DFT results

NaH (#139), neutral missing Na atom, +0.5% biaxial (001) strain, 32-atom supercell, H-rich conditions; PET-OMat-S (machine-learned potential); defect formation enthalpy ΔH_f 1.26 eV
Cu, neutral N interstitial, 27-atom simulation cell, with respect to the elemental phases; PBE+D4 (remark: doubtful: it includes the strain energy of another functional's geometry); defect formation enthalpy ΔH_f 2.27 eV
Ti3Se4 (#176), neutral missing Se atom (6-fold site), Ti-rich limit, 28-atom supercell; WC (remark: doubtful: it includes the strain energy of another functional's geometry); defect formation enthalpy ΔH_f 1.60 eV
BAlAsSb (#25), neutral missing B atom, 32-atom simulation cell, with respect to the elemental phases; PBE (remark: doubtful: it includes the strain energy of another functional's geometry); defect formation enthalpy ΔH_f -0.73 eV
ordered W0.75Mo0.25Si2 (#10), neutral W antisite on the Si site (site 3 of 4), 24-atom simulation cell, with respect to the elemental phases; SCAN (remark: doubtful: it includes the strain energy of another functional's geometry); defect formation enthalpy ΔH_f 3.79 eV
Hf4SSe6Te (Pm), neutral Se vacancy (site 2 of 6), 24-atom cell, from the pure elements; LDA (remark: doubtful: it includes the strain energy of another functional's geometry); defect formation enthalpy ΔH_f 4.10 eV
Hf4SnGeSi2O16 (#115), neutral missing O atom (site 2 of 4), 24-atom simulation cell, with respect to the elemental phases; PBEsol (remark: doubtful); defect formation enthalpy ΔH_f 3.58 eV
ordered Ta0.25Nb0.75 (#225), neutral missing Ta atom, Ta-rich limit, 32-atom supercell; r2SCAN (remark: doubtful: it includes the strain energy of another functional's geometry); defect formation enthalpy ΔH_f 2.33 eV
TaWN2 (#25), neutral Ta antisite on the W site, 32-atom simulation cell, with respect to the elemental phases; r2SCAN; defect formation enthalpy ΔH_f -2.34 eV
Ti2CO (#166), neutral missing Ti atom, 28-atom simulation cell, with respect to the elemental phases; PET-OMat-S (machine-learned potential); defect formation enthalpy ΔH_f 3.40 eV
ordered Ge1.5Si1.5N4 (#5), neutral missing N atom (site 2 of 4), 28-atom simulation cell, with respect to the elemental phases; PET-OMat-S (machine-learned potential); defect formation enthalpy ΔH_f 2.85 eV
HgZnSiSe4 (#82), neutral missing Hg atom, 35-atom simulation cell, with respect to the elemental phases; r2SCAN+rVV10 (remark: doubtful: it includes the strain energy of another functional's geometry); defect formation enthalpy ΔH_f 2.71 eV